Calculated properties

Calculations on monoclinic Ho4N2S3 [C2/m, no. 12] with r²SCAN yield a ΔE(VB1–VB2) of 0.67 eV.